Simulation summary

At the DFT-r2SCAN level, Ba2Ni3N2 (space group Aea2) shows a bulk modulus of 80 GPa. At the r2SCAN+rVV10 level, tetragonal La4As3Se (space group I4/mmm, No. 139) (remark: 100% if the elements aren't told apart) shows a share of the equilibrium shape on its main form of face of 67 %. According to a learned potential, on slabs that it relaxed and DFT didn't, Ba3Ta2S7 (space group I4/mmm) (face: (0 0 1)) has a mean surface energy of the equilibrium shape, from slabs that a learned potential relaxed and DFT didn't of 0.61 J/m², a share of the equilibrium shape on its main form of face, from slabs that a learned potential relaxed and DFT didn't of 41 %, a flatness of the equilibrium shape, from slabs that a learned potential relaxed and DFT didn't of 1.35, an elongation of the equilibrium shape, from slabs that a learned potential relaxed and DFT didn't of 1, a sphericity of the equilibrium shape, from slabs that a learned potential relaxed and DFT didn't of 0.87 and a share of the equilibrium shape on {001}, from slabs that a learned potential relaxed and DFT didn't of 41.5 %. At the DFT-r2SCAN level, tetragonal Sc2AgAl (space group P4/mmm, No. 123) shows a net moment of 0.0 μB per atom. At the DFT-r2SCAN level, Ac7Rh5 (space group C2/m) shows an energy of formation of -0.7 eV per atom. According to HSEsol, MgHfN2 (space group I41/amd) has a net moment of 0.0 μB per atom. According to DFT-r2SCAN, the (201) surface of wurtzite-derived Mg2SbN3 (space group Cmc21) (remark: may be polar) has a surface energy of 1.6 J/m². At the RPBE level, a (100) slab of cubic GaNb4S8 (space group F-43m, No. 216) shows an adsorption energy of H by RPBE of 0.51 eV.